Formula & Symmetry & Method & Volume [Å³/atom] \\
\hline
GeSi$_6$C & P$\bar{4}$2m, no. 111 & DFT (LDA) & 17.1 \\
AgNi$_2$Y$_3$ & P4/mmm, no. 123 & PET-OMat-S (machine-learned potential) & 20.8 \\